P42/nmc tetragonal Hf0.5Zr0.5O2 containing 12.5% lanthanum and 6.25% molybdenum on the metal sites, relaxed lattice parameters and positions (zero stress), one Hf13Zr13La4Mo2O64 SQS, no configurational averaging / r²SCAN+rVV10 (remark: the tetragonal cell is distorted, and is tetragonal only on average) / effective coordination number of Mo: 4.5 / mean bond length of Mo: 1.836 Å / effective coordination number of O: 3.0 / mean bond length of O: 2.117 Å